DFT results

La6GeBi2Te3 [C2/m], neutral La_i, relative to the pure elements, supercell of 36 atoms
functional: vdW-DF2
remark: doubtful: it includes the strain energy of another functional's geometry
E_form: 4.3 eV

SrOsO3 [C2/m], (001) face, 12.3 Å thick
functional: hybrid DFT (HSE06)
ionization potential (IP): 4.9 eV

Ni9ZnSi2 [P4/mmm], neutral Zn_Si, cell size N_atoms = 48
functional: DFT (r2SCAN)
mean outward relaxation of the nearest neighbours around the defect: 0.037 Å
maximum host-atom displacement Δr_max: 0.043 Å

LaScAs2Te2 [Pmn2_1]
functional: vdW-DF3-opt2
remark: doubtful: it includes the strain energy of another functional's geometry
formation energy referenced to the Pnma phases of ScAsTe and LaAsTe: 18.48 meV/atom

Cu2Ga2SeTe3 [C2], neutral V_Se, relative to the pure elements, supercell of 32 atoms
functional: SG4
remark: doubtful: it includes the strain energy of another functional's geometry
E_form: 2.6 eV

HfFeRhIn [F-43m]
functional: DFT (r2SCAN)
DOS within ~0.4 eV of E_F: 0.342 states/eV per atom

CsK2InCl6 [R3], neutral In_i, cell size N_atoms = 40
functional: DFT (LDA)
remark: doubtful: the run may have ended in a false, metastable or unconverged electronic or spin state
calculated maximum bandgap in the neighbourhood of the Fermi energy: 1.853 eV
calculated electronic gap between occupied and empty levels: 0.000 eV

Rh3Pt [P4/mmm], (110) face, 3.8 Å thick
functional: DFT (PBEsol)
electron work function: 5.5 eV

Ti4AlSb, (110) surface slab, ~10 Å thick, indexed on the ordered crystal's axes
functional: hybrid DFT (HSE06)
DOS within ~0.2 eV of E_F: 0.750 states/eV per atom

Mn4ZnGaC2 [P-6m2], (11-20) surface, 5.7 Å film
functional: DFT (PBEsol)
E_surf: 2.3 J/m²

ordered HfS1.4Se0.6 [Cm], 2D sheet, 1 ML
functional: HISS
ionization potential (IP): 6.9 eV

FePdNi [P-6m2]
functional: DFT (LDA)
DOS within ~0.4 eV of E_F: 0.874 states/eV per atom
spin polarisation near the Fermi level: -55.16 %
largest local magnetic moment (spin contribution): 2.831 Bohr magnetons